Calculated properties

- HfGeO4 (Cmmm), (100) surface, 9.8 Å film: HSE06@PBE computed lowest direct band-gap energy E_dir 2.187 eV
- antifluorite Ir2P(111) surface, t_film = 16.1 Å: LDA work function 5.35 eV